rhombohedral perovskite LAO, F-for-O substitution adjacent to a N-for-O substitution, most favourable atomic arrangement for each defect charge by HSE06 (remark: rough, as the host's stress is far from linear; it may have changed its form; not checked against measurements) => strain-induced shift in formation energy under -2% in-plane biaxial strain on (001), charge state q = 0 127 meV
wurtzite zinc oxide (space group P63mc, #186), Au-for-Zn substitution, most favourable atomic arrangement for each defect charge by HSE06 (remark: it may have changed its form; not checked against measurements) => strain-induced shift in formation energy under -2% in-plane biaxial strain on (001), charge state q = 0 201 meV
alpha-quartz SiO2 (space group P3221), S on O's site next to interstitial Na, in its lowest form at each charge by HSE06 (remark: the supercell may bias an open shell's anisotropy; it may have changed its form; not checked against measurements) => strain-induced shift in formation energy under -2% in-plane biaxial strain on (001), charge state q = 0 342 meV